First-principles data

When the (331) surface of NaLiMgGe (F-43m) is calculated with r2SCAN+rVV10, the γ_surf is 0.7 J/m². When Al8SiO14 (Pmc21) is calculated with HSE06, the calculated direct band gap is 5.12 eV. We ran r2SCAN, intrinsic part, bands filled at 300 K on YSe3 (#63) and found that its r2SCAN SHC is 68 ħ/e S/cm and its SHC for spin along the spin-current direction (r2SCAN) is 111 ħ/e S/cm. When CuC2N3 (Cmcm) is calculated with HSE06, the calculated energy gap is 3.5 eV. We ran HSE06+D3 on La3Ga5O12 (Ia-3d) and found that its calculated direct band gap is 4.92 eV, its calculated energy gap including spin-orbit interaction is 4.91 eV, its density ρ is 6.43 g cm⁻³ and its energy above the lowest-energy combination of other phases is 9 meV per atom. When the (101) surface plane of In2GeS (#122) is calculated with r2SCAN, the γ_surf is 0.6 J/m². We ran r2SCAN+rVV10 on the (01-15) surface plane of Li3Ir2In3 (#160) and found that its γ_surf is 1.3 J/m². When Ga3Ge (#225) is calculated with r2SCAN, from the Fermi surface, the directionally averaged Drude plasma energy is 11.92 eV. We ran vdW-DF3-opt2 on Sc2NCl2 (P-3m1) and found that its E_f is -2.2 eV per atom. We ran r2SCAN+rVV10 on NbNiP (#62) and found that its density ρ is 7.91 g cm⁻³, its energy above the lowest-energy combination of other phases is -31 meV per atom, its cohesive energy per atom is 6.01 eV per atom and its density of states at the Fermi level is 0.17 per eV per atom. When SrNi2Al5 (#71) is calculated with r2SCAN, the cell volume per atom is 17 Å³ per atom. When SnSe2 (#14) is calculated with r2SCAN+rVV10, the magnetization M is 0.0 μB/atom. When Sr3Si4 (#71) is calculated with a learned potential, harmonic, on a structure that the potential relaxed and DFT didn't, the lowest zone-center optical phonon frequency (MLIP, imaginary shown as negative) is -47 1/cm, the MLIP highest zone-center phonon frequency without the non-analytical correction is 424 1/cm, the MLIP-predicted frequency of the softest cell-doubling mode (negative for an unstable mode) is -95 1/cm, the largest imaginary phonon frequency from a machine-learning potential (given as negative, 0 if none) is -95 1/cm and the upper limit of the phonon spectrum predicted by an ML potential is 428 1/cm. We ran HSE06 on CaNb2O6 (Pbcn) and found that its calculated direct band gap is 5.42 eV. We ran r2SCAN on ScMoB4 (#71) and found that its density ρ is 5.59 g cm⁻³, its energy above the lowest-energy combination of other phases is 35 meV per atom, its cohesive energy per atom is 6.48 eV per atom and its density of states at the Fermi level is 0.31 per eV per atom. When the (210) surface of double perovskite Ba2MgWO6 (Fm-3m) is calculated with r2SCAN+rVV10, the γ_surf is 1.5 J/m². When CdAlSbS (#160) is calculated with r2SCAN+rVV10, the E_f is -0.6 eV per atom. When the (01-11) surface of Nb2C (P-3m1) is calculated with r2SCAN, the γ_surf is 2.5 J/m². When AlMoO3 (C2/c) is calculated with r2SCAN+U, the bulk modulus B0 is 163 GPa. We ran r2SCAN on NdZnSbO (#129) and found that its modulus of rigidity (G) is 29 GPa and its Young's modulus is 76 GPa. When CaIn2O4 (Pnma) (temperature: 300) is calculated with r2SCAN, the r2SCAN-BTE phonon thermal conductivity at room temperature, maximised over all directions is 5.68 W/(m·K), the lattice contribution to the thermal conductivity at room temperature (directional average, single isotope per element, r2SCAN + BTE) is 3.48 W/(m·K), the four-phonon scattering rate of heat-carrying phonons normalized to their total rate at room temperature (Boltzmann equation, r2SCAN functional) is 19.1 %, the κ-weighted median phonon MFP (r2SCAN, BTE, 300 K) is 13.6 nm, the κ_lat along the a axis at room temperature from the phonon Boltzmann equation in r2SCAN is 2.27 W/(m·K) and the lattice thermal cond. κ_latt ∥ b (T = 300 K, r2SCAN, Boltzmann eq.) is 5.68 W/(m·K). When Sr4V4O11 (#5) is calculated with HSE06, the calculated energy gap is 2.6 eV. We ran PBEsol, from the optical spectrum on InSnBi (I41md) (wavelength: 555, thickness: 200) and found that its Drude plasma frequency is 2.17 eV. When Cu2Al2Te3Se (#5) is calculated with strained cells' levels (r2SCAN, without spin-orbit coupling), the CBM deformation potential E_def is 4.4 eV. When Mg2SnGeN4 (#7) (temperature: 300) is calculated with Boltzmann equation in r2SCAN, the directionally averaged lattice thermal conductivity κL at room temperature from the r2SCAN phonon BTE is 44.56 W/(m·K), the smallest principal value of the lattice thermal conductivity tensor at room temperature from the Boltzmann transport equation with r²SCAN is 42.61 W/(m·K), the r2SCAN Boltzmann-transport lattice thermal conductivity anisotropy (highest/lowest direction) at room temperature is 1.10, the mean ratio of phonon line width to phonon frequency at room temperature (DFT-BTE, r2SCAN) is 0.41 % and the fractional contribution of intermode tunnelling to κph at room temperature from the phonon Boltzmann equation in r2SCAN is 0.28 %. When CaTeO3 (#4) is calculated with r2SCAN, the bulk modulus B0 is 29 GPa. We ran G0W0 from r2SCAN on Ti2NbO6 (#162) and found that its G0W0 band narrowing at the Fermi level (r2SCAN starting point) is 13 %, its occupied band width W_occ (G0W0 starting from r²SCAN) is 0.40 eV and its Z(EF) from r2SCAN-based G0W0 is 0.544. We ran r2SCAN+rVV10 on NdBrF2 (#11) and found that its E_f is -3.7 eV per atom. We ran HSE06 on RaGe4O9 (P321) and found that its HSE06 BTE mean free path Λ50 at 50% thermal conductivity accumulation at room temperature is 19.4 nm and its four-phonon scattering fraction for heat-carrying phonons at room temperature (BTE, HSE06) is 8.3 %. When HgBeTe2 (#122) is calculated with derived from AMSET without the carriers' screening of phonons (r2SCAN's bands fitted to HSE06's, with spin-orbit coupling), and from the phonons' Boltzmann equation (r2SCAN), the peak p-type ZT at 600 K with the lattice thermal conductivity scaled from 300 K is 0.577. When Fe2Ga3 (#164) is calculated with r2SCAN, the bulk modulus B0 is 108 GPa. When MgGeAs2 (I-42d) is calculated with Boltzmann equation in r2SCAN, the fractional contribution of intermode tunnelling to κph at room temperature from the phonon Boltzmann equation in r2SCAN is 1.00 %, the r2SCAN Boltzmann-transport lattice thermal conductivity anisotropy (highest/lowest direction) at room temperature is 1.12, the smallest principal value of the lattice thermal conductivity tensor at room temperature from the Boltzmann transport equation with r²SCAN is 15.28 W/(m·K), the mean phonon Γ/ω (r2SCAN, 300 K) is 0.6 % and the directionally averaged lattice thermal conductivity κL at room temperature from the r2SCAN phonon BTE is 15.91 W/(m·K).